Sr4Pt2Au in #166, (0001)-oriented surface, 8.5-Å-thick slab
functional: r2SCAN+rVV10
near-Fermi-level density of states (DOS, window half-width ≈ 0.2 eV): 0.443 states/eV per atom

PdAu in #51, neutral Pd on the Au site, 32-site supercell, μ_Au at the Au-rich limit
functional: GGA-PBEsol
ΔEf: 0.36 eV

MnIr2Ni6 in #2, (001)-oriented surface, 16.2-Å-thick slab
functional: r²SCAN
remark: not the ground state
surface energy: 2.47 J/m^2

willemite (zinc silicate), Ga on the Zn site (site 2 of 2), sublattice concentration 1/12
functional: HSE
remark: doubtful: it includes the strain energy of another functional's geometry
ΔE_sub: 1.61 eV

Hg4ZnCd5S6Te4 in Cm
functional: r2SCAN+SOC
remark: doubtful: it includes the strain energy of another functional's geometry
E_mix (ref. Hg2Cd3S3Te2 and Hg2Zn3S3Te2, both R3m): -10.54 meV atom⁻¹

GaAl2P2Sb in Imm2
functional: r²SCAN
computed maximum bandgap in the neighbourhood of the Fermi energy: 1.096 eV
computed HOMO-LUMO energy gap ΔEHL: 1.096 eV

α-vanadium(V) oxide in #59, (100)-oriented surface, 8.8-Å-thick slab
functional: DFT-LDA
remark: doubtful: it includes the strain energy of another functional's geometry
surface energy: 0.92 J/m^2

Cd5HgS2Te4 in #156, Bi on the Te site (site 4 of 4), sublattice concentration 1/12
functional: PBEsol+D3
remark: doubtful: it includes the strain energy of another functional's geometry
ΔE_sub: 1.56 eV

BeZnS2 in #31, (010)-oriented surface, 21.7-Å-thick slab
functional: HSE12s
EA: 2.79 eV

HfTiAsP in #164, (11-20)-oriented surface, 9.0-Å-thick slab
functional: rev-vdW-DF2
work function: 4.24 eV

bismuth(III) selenide in #167, (0001)-oriented surface, 9.7-Å-thick slab
functional: HSEsol
computed band gap: 1.31 eV
measured: bulk Bi2Se3 (tetradymite, R-3m): band gap = 0.27 eV (298 K)

hexagonal UPt3, (0001)-oriented surface, 9.9-Å-thick slab
functional: optB86b-vdW+SOC
near-Fermi-level density of states (DOS, window half-width ≈ 0.2 eV): 1.707 states/eV per atom
largest on-site spin moment: 1.225 Bohr magnetons
maximum absolute m_orb over all atomic sites: 1.640 Bohr magnetons

BaNi2Ge in #194
functional: PET-OMat-S (machine-learned potential)
formation energy per atom: -0.35 eV per atom

Cd2SeTe in Pmm2, neutral Cd vacancy (site 5 of 6), 24-atom cell, from the pure elements
functional: r2SCAN+D3(BJ)-ATM
remark: doubtful
ΔEf: 2.94 eV

Hf3TaRu2 in #123, neutral Ru on the Ta site, 24-atom cell, μi = μi(pure element)
functional: PET-OMat-S (machine-learned potential)
ΔEf: -0.59 eV

SrCoNiP2 in #119, (100)-oriented surface, 3.8-Å-thick slab
functional: HSE
remark: doubtful
ionization energy: 5.03 eV

CuHfNS in R-3m, (11-20) surface, 3.6 Å film
functional: r²SCAN
ionization energy: 5.27 eV

BaAl2Ge2 in #139, (101)-oriented surface, 16.1-Å-thick slab
functional: r²SCAN
computed band gap: 0.00 eV

LaRhNiSi2 in #119, Al on the Ni site, sublattice concentration 1/5
functional: GGA-PBEsol
ΔE_sub: 0.21 eV

MgSc2Pt2 in #127, neutral vacancy on the Sc sublattice, 30-atom simulation cell
functional: r²SCAN
average outward movement of the atoms coordinating the defect site: -0.055 Å
max. displacement of host atoms: 0.064 Å

HfVO4 in #14, (001)-oriented surface, 14.6-Å-thick slab
functional: r²SCAN
EA: 4.75 eV

BaCaTe4 in #125, (100)-oriented surface, 6.9-Å-thick slab
functional: N12
ionization energy: 4.72 eV

monoclinic Y2O3 in C2/m, Se substituting for O (site 5 of 5), 1 in 18
functional: HSE
ΔE_sub: 4.31 eV

Ruddlesden-Popper barium orthostannate in #139, Bi on the Sn site, sublattice concentration 1/5
functional: HSE
lattice parameter a: 4.201 Å
c lattice constant: 13.28 Å
doped-site bond distance d_avg, averaged over the 6 nearest neighbours: 2.194 Å
change in cell volume per atom: 2.489 %

PdNiF6 in R-3, (10-10) surface, 7.1 Å film
functional: HSE12
largest on-site spin moment: 1.772 Bohr magnetons

RhNbO4 in P2/c, (001) surface, 5.1 Å film
functional: r²SCAN
computed direct band gap: 0.998 eV

Ta3O7F in #65, (010)-oriented surface, 16.0-Å-thick slab
functional: HSE
computed band gap: 3.79 eV

Na3Ca3AlP4 in #186, Se on the P site (4-fold site), sublattice concentration 1/16
functional: HSE
computed maximum bandgap in the neighbourhood of the Fermi energy: 1.796 eV
computed HOMO-LUMO energy gap ΔEHL: 0.000 eV

CrPt7 in Fm-3m
functional: GGA-PBEsol
near-Fermi-level density of states (DOS, window half-width ≈ 0.4 eV): 1.294 states/eV per atom
spin polarization around the Fermi energy: 24.24 %
largest on-site spin moment: 2.987 Bohr magnetons

In7GaSe8 in #8, freestanding sheet, layer count 2
functional: r2SCAN+D3(BJ)
computed band gap: 1.50 eV

Ti2Ag in I4/mmm, Na substituting for Ag, 1 in 9
functional: vdW-DF3-opt2
remark: doubtful: it includes the strain energy of another functional's geometry
ΔE_sub: 1.62 eV

Mg3ScAlSiO8 in Cm
functional: GGA-PBEsol
remark: doubtful
hole effective mass mh* harmonically averaged over directions: 2.406 m0